KBiF4 (space group I41/amd) by SevenNet-l3i5 (machine-learned potential) -> shear modulus (Hill average) 22.91 GPa, Young's modulus (Hill average) 60.51 GPa, elastic constant C11 83.13 GPa, elastic constant C12 40.09 GPa, elastic constant C13 38.79 GPa, elastic constant C33 108.4 GPa
Zn<sub>2</sub>Hg<sub>4</sub>STe<sub>5</sub> (space group P3m1, no. 156) by PET-OMAD-S (machine-learned potential) -> shear modulus (Hill average) 14.04 GPa, Young's modulus (Hill average) 38.15 GPa, elastic constant C11 67.09 GPa, elastic constant C12 32.55 GPa, elastic constant C13 31.32 GPa, elastic constant C33 79.87 GPa
ordered VSi<sub>0.25</sub>Ge<sub>0.75</sub> (space group R3, no. 146) by PET-OMAD-S (machine-learned potential) -> shear modulus (Hill average) 82.80 GPa, Young's modulus (Hill average) 213.2 GPa, highest zone-centre vibration of the computed cell 425.4 cm⁻¹, energy of mixing from VGe and VSi in the P213 structure 4.749 meV/atom, Poisson's ratio (Hill average) 0.287, longitudinal speed of sound in a polycrystal 6.377 km/s
Al2B4N3P3 (space group C222) by PET-OMat-S (machine-learned potential) -> shear modulus (Hill average) 110.8 GPa, Young's modulus (Hill average) 274.6 GPa, Poisson's ratio (Hill average) 0.239, longitudinal speed of sound in a polycrystal 10.21 km/s, transverse speed of sound in a polycrystal 5.974 km/s, elastic Debye temperature 905.0 K
Pt<sub>2</sub>CuIn (space group I4/mmm, no. 139) by PET-OMAD-S (machine-learned potential) -> shear modulus (Hill average) 56.16 GPa, Young's modulus (Hill average) 153.0 GPa, elastic constant C11 236.2 GPa, elastic constant C12 155.1 GPa, elastic constant C13 159.7 GPa, elastic constant C33 240.4 GPa
MgAgAsO<sub>4</sub> (space group Cmcm, no. 63) by PET-OMat-S (machine-learned potential) -> shear modulus (Hill average) 34.15 GPa, Young's modulus (Hill average) 91.36 GPa, Poisson's ratio (Hill average) 0.338, longitudinal speed of sound in a polycrystal 5.220 km/s, transverse speed of sound in a polycrystal 2.585 km/s, elastic Debye temperature 371.4 K
Li<sub>4</sub>OCl<sub>2</sub> (space group I4/mmm, no. 139) by LDA -> shear modulus (Hill average) 31.87 GPa, Young's modulus (Hill average) 79.04 GPa, elastic constant C11 97.08 GPa, elastic constant C12 24.08 GPa, elastic constant C13 31.67 GPa
In<sub>2</sub>AlPSb<sub>2</sub> (space group P3m1, no. 156) by PBEsol -> shear modulus (Hill average) 25.08 GPa, Young's modulus (Hill average) 64.83 GPa, elastic constant C11 89.52 GPa, elastic constant C12 35.38 GPa, elastic constant C13 29.62 GPa, elastic constant C33 99.92 GPa
K<sub>2</sub>PbSnAs<sub>2</sub> (space group P3m1, no. 156) by PET-OMat-S (machine-learned potential) -> shear modulus (Hill average) 11.87 GPa, Young's modulus (Hill average) 29.91 GPa, elastic constant C11 40.96 GPa, elastic constant C12 14.82 GPa, elastic constant C13 12.57 GPa, elastic constant C33 28.76 GPa
Zr<sub>2</sub>WN<sub>3</sub> (space group Immm, no. 71) by MACE-MPA-0 (machine-learned potential) -> shear modulus (Hill average) 56.24 GPa, Young's modulus (Hill average) 157.9 GPa, Poisson's ratio (Hill average) 0.404, longitudinal speed of sound in a polycrystal 5.958 km/s, transverse speed of sound in a polycrystal 2.394 km/s, elastic Debye temperature 357.5 K
MgAl<sub>2</sub>Se<sub>4</sub> (space group I-42m, no. 121) by PET-OMAD-S (machine-learned potential) -> shear modulus (Hill average) 18.37 GPa, Young's modulus (Hill average) 47.51 GPa, elastic constant C11 59.01 GPa, elastic constant C12 44.48 GPa, elastic constant C13 23.99 GPa, elastic constant C33 49.47 GPa
K<sub>3</sub>O<sub>4</sub>F (space group I4/mmm, no. 139) by SevenNet-l3i5 (machine-learned potential) -> shear modulus (Hill average) 10.89 GPa, Young's modulus (Hill average) 27.59 GPa, elastic constant C11 42.15 GPa, elastic constant C12 17.44 GPa, elastic constant C13 8.39 GPa, elastic constant C33 30.21 GPa
BaGaSb (space group P3m1) by PET-OMAD-S (machine-learned potential) -> shear modulus (Hill average) 17.53 GPa, Young's modulus (Hill average) 45.22 GPa, elastic constant C11 63.83 GPa, elastic constant C12 22.24 GPa, elastic constant C13 28.85 GPa, elastic constant C33 40.80 GPa
Rb<sub>2</sub>BiSbO<sub>4</sub> (space group C2, no. 5) by MACE-MPA-0 (machine-learned potential) -> shear modulus (Hill average) 13.01 GPa, Young's modulus (Hill average) 32.46 GPa, highest zone-centre vibration of the computed cell 565.7 cm⁻¹, energy of mixing from RbSbO2 and RbBiO2 in the C2/c structure 0.487 meV/atom, Poisson's ratio (Hill average) 0.248, longitudinal speed of sound in a polycrystal 2.731 km/s
SnZrCl6 (space group R-3) by PET-MAD-S 1.6 (machine-learned potential) -> shear modulus (Hill average) 11.40 GPa, Young's modulus (Hill average) 28.28 GPa, elastic constant C11 31.45 GPa, elastic constant C12 7.76 GPa, elastic constant C13 13.52 GPa, elastic constant C33 31.91 GPa
AgMg2AlS4 (space group I-42m) by PET-MAD-S 1.6 (machine-learned potential) -> shear modulus (Hill average) 20.73 GPa, Young's modulus (Hill average) 56.03 GPa, elastic constant C11 80.78 GPa, elastic constant C12 55.08 GPa, elastic constant C13 54.63 GPa, elastic constant C33 75.34 GPa